Calculated properties

Crystal, System, Method, Mean Bader charge of Sr [e], Mean Bader charge of Zr [e], Mean Bader charge of O [e]
"polar orthorhombic (Pca21) ZrO2 with Sr on 3.12% of the cation sites, compensating vacancies on 1.56% of the O sites and uncompensated vacancies on 3.12% of the O sites", "stress-free, one quasi-random Zr31SrO61 cell", r²SCAN+rVV10, 1.59, 2.60, -1.35